Simulation summary

formula & space group & system & theory & remark & result \\
\hline
CpRh(C2H4)2/purge/O$_{3}$/purge/H$_{2}$/purge recipe for thermal ALD of Rh on Rh(100) & - & doses: 10 Pa for 2 s then 100 Pa for 10 s then 100 Pa for 10 s, with 5 s purges & a mean-field microkinetic model on optB88-vdW//rev-vdW-DF2 (worse than guessing on published processes) & this model missed its lab check; the precursor already loosens a ligand as it lands; the model has no sink for the precursor's carbon, so any that stays limits growth; no sign that the precursor is stable; saturation is unsure, as dense layers rebuild the surface & ALD window upper limit (scan range 50–400 °C) 400 °C \\
hafnia & Pca2$_{1}$ & Ti–H defect pair (Ti$_\text{Hf}$–H$_\text{i}$), charge -3, spin 1, about C1 symmetry, nucleus: Hf with 7 O at 2.06 to 2.23 Å, 3.37 Å from the atom with the most spin & DD-PBE0 on HSE06 geometries & the electron may be partly the host's own & net spin within the atom's Voronoi cell 0.009 electrons \\
the aqueous oxidation of the Si-H bond of SiH2(SiH3)-H (a cluster model of silicon) by peracetic acid & - & 3 further explicit waters, etchant at 1 mol/L, one-step oxidation & r2SCAN-D4/SMD//B3LYP-D4 & this method missed its lab check; the change with temperature is unreliable; another saddle is lower in this method & common logarithm of the transition-state theory (TST) rate per bond per second in 1 molar etchant at 80 °C -2.5 \\
corundum (aluminum oxide) & - & Al-site Re (Re$_\text{Al}$), spin state with total moment 1 μB for defect charge +3 and 2 μB for defect charge +2 & HISS & such values missed their lab check & vertical emission energy for radiative electron capture at charge state +3 6.71 eV; vertical absorption energy for exciting an electron from the defect at charge +2 to the conduction band 9.21 eV; vertical PL energy, valence band hole captured by the defect at q = +2 0.24 eV; E$_{opt}$ (vertical), hole photoionization to the valence band from charge +3 2.73 eV \\